Simulation summary

| crystal | symmetry | method | result |
|---|---|---|---|
| TiAlSe | P4/nmm | PBEsol | N(E) within ~0.2 eV of EF 0.661 states/eV per atom; polycrystalline shear modulus in the Voigt-Reuss-Hill approximation 42.99 GPa; Young's modulus (Voigt–Reuss–Hill average) 113.6 GPa; elastic stiffness c11 142.0 GPa; elastic stiffness c12 125.8 GPa; elastic stiffness c13 62.55 GPa |
| orthorhombic perovskite lanthanum yttriate | - | B3LYP | computed minimum direct band gap 6.662 eV |